Compound & Case & Functional & Result \\
\hline
otherwise H-covered Si(110) & band of the Si-H stretch of SiH bonded to three Si (2 modes per cell) at the reacting site before the step AsH3(g) → AsH2* + H* (at two bonded surface atoms (bare Si and bare Si)), 1.3 nm² cell & rev-vdW-DF2 & avg. bond length (stretching bonds) 1.509 angstrom \\
polar orthorhombic (Pca21) ZrO2 with Ge on 6.25% of the cation sites, with the dopants filling adjacent cation planes in turn, normal to the polar phase's b axis & stress-free, Zr30Ge2O64 cell, uniform polarization reversal with oxygen crossing the cation planes, through Pbcm & HSE06 on r2SCAN+rVV10 geometries & computed energy band gap (at the transition state) 4.7 eV \\